First-principles data

With HSE, we obtain for a Mg vacancy (V$_\text{Mg}$) in rhombohedral MgB$_{9}$N (space group R-3m) (remark: further charges may be stable) a transition level above valence band (-1/-2) of 0.89 eV and a transition level below conduction band (-1/-2) of 1.48 eV.
With r²SCAN + spin-orbit coupling, we obtain for orthorhombic SnScAgS$_{4}$ (space group Imma) (remark: The undoped crystal's own electrons and holes change the coefficient by 10 μV/K or more up to 10¹⁹ per cm³ at 600 K and up to 10²⁰ at 900 K, and the second set's often at heavier doping and lower temperature too. Those values, of which some even have their sign reversed, hang on the gap, and on giving electrons and holes the same relaxation time. r2SCAN usually makes a gap too narrow. HSE06 gives these bands a gap of 0.92 eV) a undoped Seebeck coefficient (b, 300 K) of 17 μV/K.
Calculations on electrons in ScSnSe3 (space group Cmc21) with HSE06 + spin-orbit coupling yield a Seebeck coefficient at 900 K (doping 1e+20 per cm³) of 5 μV/K.
Calculations on hexagonal Sn$_{3}$Pt$_{2}$IrLa$_{3}$ (space group P-62m) with r²SCAN yield a quadrupole coupling size (Ir) of 74.4 MHz, a highest NQR line (Ir) of 37.2 MHz, a field gradient Vzz (Pt) of 48.0 ×10²¹ V/m² and a field gradient's asymmetry (Pt) of 0.00.